DFT results

LaZn₃As₃ (R3̄, no. 148) | r2SCAN | La 5d electron count per atom (filled states): 2.0 | La 4f electron count per atom (filled states): 0.2 | occupied La 4f band center relative to the valence band maximum: -1.51 eV | Zn 3d electron count per atom (filled states): 10 | occupied Zn 3d band center relative to the valence band maximum: -7.27 eV | As 4s electron count per atom (filled states): 1.7
TlCu₅V₃O₁₃ (P1̄, no. 2) | r2SCAN+U | V 3d electron count per atom (filled states): 2.9 | occupied V 3d band center relative to the valence band maximum: -3.51 eV | O 2p electron count per atom (filled states): 4.9 | occupied O 2p band center relative to the valence band maximum: -2.89 eV
ScAuZn (P6̄2m, no. 189) | r2SCAN | Sc 3d electron count per atom (filled states): 2.0 | DOS-weighted average of E − EF over occupied Sc 3d states: -2.09 eV | Au 5d electron count per atom (filled states): 9.6 | DOS-weighted average of E − EF over occupied Au 5d states: -5.30 eV | Zn 3d electron count per atom (filled states): 10 | DOS-weighted average of E − EF over occupied Zn 3d states: -7.37 eV
Sc4GeCAs (I4mm) | r2SCAN | C 2p electron count per atom (filled states): 3.4 | DOS-weighted average of E − EF over occupied C 2p states: -3.23 eV | As 4s electron count per atom (filled states): 1.6 | DOS-weighted average of E − EF over occupied As 4s states: -11.63 eV | As 4p electron count per atom (filled states): 4.1 | DOS-weighted average of E − EF over occupied As 4p states: -3.63 eV
Np(IO₃)₄ (P4₂/n, no. 86) | r2SCAN+rVV10 | O 2p electron count per atom (filled states): 4.8 | occupied O 2p band center relative to the valence band maximum: -3.26 eV
La₂Rh₄Sn₃As (P4̄m2, no. 115) | r2SCAN | Sn 5s electron count per atom (filled states): 1.3 | DOS-weighted average of E − EF over occupied Sn 5s states: -7.99 eV | Sn 5p electron count per atom (filled states): 2.6 | DOS-weighted average of E − EF over occupied Sn 5p states: -3.07 eV | As 4s electron count per atom (filled states): 1.6 | DOS-weighted average of E − EF over occupied As 4s states: -11.65 eV
CaAg₇Zn₅ (Imm2, no. 44) | r2SCAN | Ag 4d electron count per atom (filled states): 9.9 | DOS-weighted average of E − EF over occupied Ag 4d states: -5.10 eV | Zn 3d electron count per atom (filled states): 10 | DOS-weighted average of E − EF over occupied Zn 3d states: -7.72 eV
Ag₅AuF₄ (Cm, no. 8) | r2SCAN | Ag 4d electron count per atom (filled states): 9.8 | occupied Ag 4d band center relative to the valence band maximum: -2.32 eV | Au 5d electron count per atom (filled states): 9.8 | occupied Au 5d band center relative to the valence band maximum: -2.23 eV | F 2p electron count per atom (filled states): 5.7 | occupied F 2p band center relative to the valence band maximum: -3.84 eV